With r2SCAN meta-GGA, we obtain for Ce2Ni2Sn (010) (space group Immm, #71) (thickness t = 11.5 Å) (remark: doubtful) an electron work function of 3.94 eV.
Calculations on the (11-20) surface of CaCu2Si (space group R-3m) (6.1 Å film) with HSE06 hybrid DFT yield an electron work function of 4.10 eV.
With HSE06 hybrid DFT, we obtain for tetragonal V5Si3 (101) (thickness t = 8.4 Å) an electron work function of 4.30 eV.
Calculations on Ba4Sr4Ca5 (100) (space group I4/m, #87) (thickness t = 14.8 Å) with r²SCAN+D3(BJ) yield an electron work function of 2.34 eV.